Simulation summary

According to r2SCAN+rVV10, ClF3 adsorbed on Si(110)-(1×1)-H with monolayer H termination of the top Si atoms (coverage 0.80 per nm², intact) (remark: at best metastable, as a reacted form is lower in r2SCAN+rVV10) has a total Bader charge summed over the adsorbate atoms, net of nuclear charge of -0.22 e and a vacuum level shift ΔE_vac due to adsorption of 0.59 eV. According to HSE06 ΔSCF on r2SCAN+rVV10 geometries, a surface Si atom (bonded to Cl, Ge and Si, and to O of the adsorbate; 2.3 Å below the adsorbate-free surface's top heavy atom) beside intact adsorbed O2 on chlorine-passivated Si0.5Ge0.5(100)-2×1 surface (one Cl on each dimer atom) (coverage 0.82 per nm²) (remark: one random arrangement of the alloy; at best metastable, as a reacted form is lower; a bond of the surface opens) has a Si 2p3/2 BE (vs. E_vac of the adsorbate-free surface, one-point calibration to experiment) of 107.13 eV and a Si 2p3/2 chemical shift referenced to the substrate's own Si 2p3/2 line of 1.70 eV. At the rev-vdW-DF2 level, SiH2I2 adsorbed on Si-terminated PtSi(011) (axes b < a < c) precovered with 10.1 F per nm² (1.58 nm² cell) (remark: the surface itself rearranges; the layer rearranges into a lower form than its reference; an adsorbed state may be short-lived; it may split as it lands; the layer has a lower arrangement that the search missed; may include a further rebuilding of the surface) shows a r(I–Si) within the adsorbate of 2.45 Å and a largest Si-H bond length inside the adsorbate of 1.49 Å. At the PBEsol ΔSCF on r2SCAN geometries level, a sulfur divacancy in zinc blende ZnS [F-43m] (charge -2, atom: S with 4 Zn at 2.30 to 2.86 Å, 3.6 Å from the defect) (remark: such values missed their lab check, which had only other elements) shows a binding-energy shift of the S 2p photoemission peak from its position in the defect-free material of -1.04 eV. At the PW6B95-D3(BJ)//ωB97X-D3(BJ) level, the gas-phase protolysis ZrCl4 + HN(CH3)2 → Zr(N(CH3)2)Cl3 + HCl (remark: the same calculation in ωB97M-V missed its lab check on transition metals' reaction enthalpies) shows a ΔH_rxn at 298 K of 59.2 kJ/mol. According to DFT-r2SCAN, a Ga atom (neighbours O at 1.80, 1.81, 1.82 and 1.84 Å; nearest metal Zn at 3.01 Å; 3.75 Å from the defect) at an O vacancy (charge +2; the missing O was bonded to 1 In and 2 Ga; nearest metals In at 2.2 Å, Ga at 2.4 Å, Ga at 3.2 Å, In at 3.7 Å and Ga at 3.8 Å) in amorphous In-Ga-Zn oxide (In:Ga:Zn = 3:2:1) (remark: not checked against measurements; a learned potential made the glass; without the cell's charged background, about 0.2 eV higher per unit of positive charge; with the core hole its sign may differ) has a Ga 1s XPS binding energy shift (initial-state approximation) referenced to the mean of all Ga sites in the defect-free film of -0.19 eV and a Ga 1s binding energy shift in the initial-state approximation, relative to the same atom without the defect of -0.50 eV. At the r2SCAN+rVV10 level, a bilayer of MoSiGeN4 (N-Si-N-Mo-N-Ge-N from the bottom) on MoSi2N4 in AbBcBbA BcCaCcB stacking (sites lettered from the bottom, anions in capitals, strained to a common lattice) (remark: not checked against measurements) shows an E_v(Γ) vs. top-surface vacuum level of -5.809 eV, a layer 1 contribution to the VBM (layers counted from the bottom) of 91 %, a layer 2 contribution to the VBM (layers counted from the bottom) of 9 %, an E_CBM(K) − E_vac (top side) of -4.261 eV, a contribution of layer 1 from the bottom to the conduction band minimum of 0.00 % and a contribution of layer 2 from the bottom to the conduction band minimum of 100 %. According to HSE06 ΔSCF on r2SCAN+rVV10 geometries, an O atom (bonded to C) of intact adsorbed CO on hydroxylated (001) surface of monoclinic HfO2 with 7.6 bridging OH groups per nm² (coverage 0.95 per nm²) (remark: not checked against measurements; less sure, as electrons probably drifted into a level that the hole pulls down) has a ΔBE(O 1s) vs. O bonded to C in CO(g) of -1.84 eV. According to r2SCAN+rVV10, EtOH adsorbed on bare TaC(100) (coverage 0.78 per nm², intact) has a total Bader charge summed over the adsorbate atoms, net of nuclear charge of 0.00 e and a work function change upon adsorption of -0.63 eV. According to HSE06 (partly with r2SCAN force constants) + T-matrix and Boltzmann transport, Be-site P in alpha-beryllium oxide (charge +1, no free-carrier scattering, 1e20 defects/cm³, 300 K, relaxation-time approximation) (remark: the same calculation in r2SCAN missed its lab check on dopants that give free carriers; the defect's scattering is probably a little low; from a small supercell, whose images affect the defect strongly) has a frequency below which phonons carry 50% of the heat of 10 THz and a phonon MFP at 50% thermal conductivity accumulation of 29 nm. At the LC-ωPBE-D3(BJ)/SMD//B3LYP-D4 level, aqueous-phase acidic Si–F hydrolysis with H3O⁺ in a Si(SiH3)3–F cluster representing silicon after halogen etching (6 further explicit waters, etchant at 1 mol/L, an alternative to the lowest path found, associative path) (remark: this method missed its lab check; rough, as a constrained structure stands in for a saddle; probably too high, as the hydronium must stay beside the bond) shows a Gibbs energy of activation at 25 °C taken as the largest increase from the reactants or any preceding minimum of 62.8 kJ/mol. At the r2SCAN+rVV10 level, 4-atom Ta cluster on the Rh(111) surface (unreacted with the surface) (remark: this method missed its lab check; the slab's magnetism may be an artefact) shows a flat-lying to heaped or upright conversion energy of 1.61 eV.